First-principles data

crystal & space group & system & method & result \\
\hline
Ni4PdCo3 & C2/m, #12 & (100)-plane biaxial strain: +2% & r²SCAN & density of states within about 0.2 eV of the Fermi level 0.949 states/eV per atom; spin polarisation near the Fermi level -71.78 %; largest spin moment on one atom 1.957 μB \\
B2 AgSc & Pm-3m, #221 & - & r²SCAN & density of states within about 0.2 eV of the Fermi level 0.710 states/eV per atom; mean Fermi velocity 5.266 10⁵ m/s \\
AgCaAs & P-6m2, #187 & - & GGA-PBEsol & density of states within about 0.2 eV of the Fermi level 0.156 states/eV per atom \\
GaCuSr2 & R3m, #160 & - & MS-B86bl & density of states within about 0.2 eV of the Fermi level 0.801 states/eV per atom; mean Fermi velocity 3.333 10⁵ m/s \\
CrMn2 & Fd-3m & - & vdW-DF3-opt1 & density of states within about 0.2 eV of the Fermi level 1.413 states/eV per atom \\
Al4Ni3Ru & P4/mmm, #123 & - & AM05 & density of states within about 0.2 eV of the Fermi level 0.372 states/eV per atom \\
Zr4PSe5 & C2/m, #12 & - & HSE & density of states within about 0.2 eV of the Fermi level 0.227 states/eV per atom \\
Ti6GeSb & Pm-3, #200 & - & LDA & density of states within about 0.2 eV of the Fermi level 1.510 states/eV per atom \\
BiGaSe2Te & P3m1, #156 & (0001) in-plane biaxial strain of +1.6%, no out-of-plane cell relaxation & PBEsol+D3(BJ) & density of states within about 0.2 eV of the Fermi level 0.072 states/eV per atom \\
CoFe2Cu3 & Pm, #6 & pressurized to 6 GPa & mTASK & density of states within about 0.2 eV of the Fermi level 0.507 states/eV per atom; spin polarisation near the Fermi level -48.60 %; largest spin moment on one atom 2.882 μB \\
Zr8Mo & I4/mmm & - & vdW-DF-cx & density of states within about 0.2 eV of the Fermi level 1.621 states/eV per atom \\
NiFeSe & P-3m1, #164 & - & HSE06+D3(BJ) & density of states within about 0.2 eV of the Fermi level 0.188 states/eV per atom; spin polarisation near the Fermi level -75.67 %; largest spin moment on one atom 3.066 μB \\
ordered Ta1.5Nb1.5W & Imm2, #44 & pressurized to 8 GPa & MVS & density of states within about 0.2 eV of the Fermi level 0.964 states/eV per atom \\
ScHfIrCo & F-43m & - & r²SCAN & density of states within about 0.2 eV of the Fermi level 0.313 states/eV per atom; mean Fermi velocity 5.109 10⁵ m/s; spin polarisation near the Fermi level 69.33 %; largest spin moment on one atom 1.441 μB \\
Ni3Cu3Co2 & Pm, #6 & - & rVV10 & density of states within about 0.2 eV of the Fermi level 0.995 states/eV per atom; spin polarisation near the Fermi level -67.45 %; largest spin moment on one atom 1.644 μB \\
alpha-Ta2C & P-3m1 & -3% biaxial strain in the (10-10) plane & GGA-PBEsol & density of states within about 0.2 eV of the Fermi level 0.255 states/eV per atom; energy relative to the unstrained cell 44.08 meV/atom; mean in-plane stress, positive in tension -17.62 GPa \\
Al2NiCoIr2Hf2 & P-4m2, #115 & - & r²SCAN & density of states within about 0.2 eV of the Fermi level 0.411 states/eV per atom; spin polarisation near the Fermi level 32.81 %; largest spin moment on one atom 1.414 μB \\
InB3P4 & P-4m2, #115 & - & GGA-PBEsol & density of states within about 0.2 eV of the Fermi level 0.099 states/eV per atom \\
Ni2PtAl5 & I4/mmm, #139 & - & HSE & density of states within about 0.2 eV of the Fermi level 0.179 states/eV per atom \\
AlZnRh4Sc2 & P4/mmm, #123 & - & r²SCAN & density of states within about 0.2 eV of the Fermi level 0.306 states/eV per atom; shear modulus (Hill average) 80.41 GPa; Young's modulus (Hill average) 208.9 GPa; elastic constant C11 282.2 GPa; elastic constant C12 118.4 GPa; elastic constant C13 119.5 GPa \\
NiIn2Co5 & R3m, #160 & (10-10)-plane biaxial strain: -1% & HSE & density of states within about 0.2 eV of the Fermi level 0.240 states/eV per atom; spin polarisation near the Fermi level -17.82 %; largest spin moment on one atom 2.342 μB \\
IrCuN4 & Cmmm & - & r2SCAN+rVV10 & density of states within about 0.2 eV of the Fermi level 0.626 states/eV per atom \\
NiMo2W & P4/mmm, #123 & - & PBEsol+SOC & density of states within about 0.2 eV of the Fermi level 0.791 states/eV per atom \\
NbTaPbBaO6 & F-43m, #216 & - & SCAN+rVV10 & density of states within about 0.2 eV of the Fermi level 0.325 states/eV per atom \\
Ni3Hf5 & P4/mmm, #123 & - & LDA & density of states within about 0.2 eV of the Fermi level 0.900 states/eV per atom \\
Nb5Se4 & I4/m, #87 & -0.75% uniaxial deformation along [100] & GGA-PBEsol & density of states within about 0.2 eV of the Fermi level 0.544 states/eV per atom; energy relative to the unstrained cell 0.312 meV/atom; uniaxial stress, positive in tension -0.670 GPa \\
chrome carbide & P4/mbm, #127 & (110)-plane biaxial strain: +1% & OFR2 & density of states within about 0.2 eV of the Fermi level 0.932 states/eV per atom; energy relative to the unstrained cell 2.652 meV/atom; mean in-plane stress, positive in tension 5.318 GPa \\
NiCo5Fe2 & I4/mmm, #139 & uniaxial strain ∥ [001]: -3%, transverse dimensions constant & r²SCAN & density of states within about 0.2 eV of the Fermi level 0.568 states/eV per atom; spin polarisation near the Fermi level -58.54 %; largest spin moment on one atom 2.908 μB; orbital moment of the most magnetic element 0.051 μB; energy relative to the unstrained cell 8.361 meV/atom; uniaxial stress, positive in tension -8.147 GPa \\
Mn2TaB4 & Immm, #71 & - & r²SCAN & density of states within about 0.2 eV of the Fermi level 0.252 states/eV per atom; spin polarisation near the Fermi level -31.12 %; largest spin moment on one atom 2.314 μB \\
ReCl6 & P-31m & -2% biaxial strain in the (0001) plane & LDA & density of states within about 0.2 eV of the Fermi level 0.729 states/eV per atom; largest spin moment on one atom 0.001 μB \\
β-tungsten monoboride & Cmcm, #63 & - & AM05 & density of states within about 0.2 eV of the Fermi level 0.398 states/eV per atom; mean Fermi velocity 6.575 10⁵ m/s \\
Ni4Ti3 & I4/mmm, #139 & - & HSE & density of states within about 0.2 eV of the Fermi level 0.627 states/eV per atom \\